According to r²SCAN, Pd4Si (Cmmm, orthorhombic) has a bulk modulus B of 175 GPa. In the lab, Pd4Si (amorphous) shows a bulk modulus of 178.5 GPa.